First-principles data

Compound, Space group, Theory, Energy of mixing from Y2CS and Y2CSe in the R-3m structure [meV/atom]
monoclinic Y6C3Se2S, C2/m, HSE06, 5.065